IrNi2PtW2 [P4mm, no. 99] / DFT-r2SCAN / bulk modulus 281 GPa
Al2EuPt [R-3m, no. 166] / DFT-r2SCAN / net moment 1.9 μB per atom